Crystal & Symmetry & Case & Method & Remark & Result \\
\hline
Ni2AuIn4 & R-3m & (10-11) surface, 10.7 Å film & HSE06 hybrid DFT & doubtful: it includes the strain energy of another functional's geometry & surface energy γ 0.81 J m⁻² \\
Sr2CaV2O8 & Cm & - & HSE06 hybrid DFT & - & calculated energy gap 5.28 eV \\
Si2Te3 & P-31m, trigonal & - & MS0 & - & average DOS within approximately ±0.4 eV of the Fermi level 0.290 states/eV per atom \\
Y3CuO & Cmcm, orthorhombic & neutral point defect Y(Cu), relative to the pure elements, supercell of 30 atoms & MACE-MPA-0 (machine-learned potential) & - & E_f 2.32 eV \\
AlGeO3 & P-31m, trigonal & - & MACE-MPA-0 (machine-learned potential) & - & G_VRH 69.74 GPa; VRH Young's modulus 179.8 GPa; elastic stiffness coefficient c11 280.2 GPa; elastic stiffness coefficient c12 93.20 GPa; elastic stiffness coefficient c13 69.68 GPa; elastic stiffness coefficient c33 254.8 GPa \\
Li3NbO4 & I-43m & Pb substituting for Li, 1 in 12 & PBEsol+DMFT & - & max. long-lived d moment (PM state) 0.507 μ_B; max. instantaneous d moment 1.459 μ_B \\
Pd10Sn2TeSe3 & Amm2 & - & r²SCAN+D3(BJ) & - & cell volume per atom 18.4 Å3/atom \\
V6AuSi & Pm-3, cubic & neutral point defect Si(Au), 32-atom supercell & PBEsol+DMFT & - & max. long-lived d moment (PM state) 0.414 μ_B; max. instantaneous d moment 1.933 μ_B \\
CoSeBr & Pmmn, orthorhombic & two-dimensional (2D) nanosheet, 2L & r²SCAN+rVV10 & - & electron work function 6.06 eV \\
Ir2Si & Fm-3m, cubic & - & HSEsol & - & calculated energy gap 0.00 eV \\
HfFeGe & P4/nmm, tetragonal & (0 0 1)-oriented surface, d_slab = 6.2 Å & MACE-MPA-0 (machine-learned potential) & - & surface energy γ 1.19 J m⁻² \\
Sc5Ni2Sn & Fmmm, orthorhombic & point defect Pd(Ni), sublattice concentration 1/8 & MS1 & doubtful: it includes the strain energy of another functional's geometry & substitution energy E_sub -0.97 eV \\
PtTe & P42/mmc & (101) surface, 10.2 Å film & HISS & - & calculated minimum direct band gap 1.086 eV \\
La3In4Ge & I4/mcm & neutral In vacancy, 32-atom cell, from the pure elements & r2SCAN meta-GGA & - & E_f 1.38 eV \\
W3Cr & Fm-3m & - & SCAN+rVV10 & - & average DOS within approximately ±0.2 eV of the Fermi level 0.413 states/eV per atom; average vF 4.413 10⁵ m/s \\
Ga4Al2BP7 & R3m, rhombohedral & neutral point defect V(Ga) (site 3 of 4), 56-atom supercell & DFT (PBEsol) & doubtful: the moment doesn't fit the electron count, so bands are partly filled on this k-mesh & net spin magnetization integrated over the cell 1.107 μ_B; largest atomic spin magnetic moment 0.258 μ_B \\
Hf2Ti2Ni4SiGe3 & Cm, monoclinic & - & DFT-LDA & doubtful: it includes the strain energy of another functional's geometry & E_form -0.79 eV/atom \\
CsRbHgSn & Amm2, orthorhombic & neutral point defect V(Hg), 32-atom supercell & r²SCAN+D3(BJ) & doubtful & net spin magnetization integrated over the cell 0.443 μ_B; largest atomic spin magnetic moment 0.060 μ_B \\
YbPb3 & Pm-3m, cubic & (1 1 1)-oriented surface, d_slab = 8.3 Å & HSE06 hybrid DFT & doubtful: it includes the strain energy of another functional's geometry & surface energy γ 0.49 J m⁻² \\
Sn2HfSiO6 & R3 & sheet, 3 layers & r²SCAN+rVV10 & - & cleaving energy 0.28 J m⁻² \\
CaGe3S4 & Pm, monoclinic & neutral point defect V(S) (site 4 of 4), relative to the pure elements, supercell of 32 atoms & rVV10 & - & E_f 2.50 eV \\
NbNiGe & I4/mmm, tetragonal & (0 0 1)-oriented surface, d_slab = 6.4 Å & r²SCAN-L & - & electron work function 3.67 eV \\
Cd5S2Se2Te & P1, triclinic & neutral point defect Te(Se) (site 2 of 2), relative to the pure elements, supercell of 30 atoms & DFT (PBEsol) & - & E_f 0.49 eV \\
La2GaAl5 & Amm2 & Pb substituting for Ga, 1 in 4 & r2SCAN meta-GGA & doubtful & substitution energy E_sub 0.65 eV \\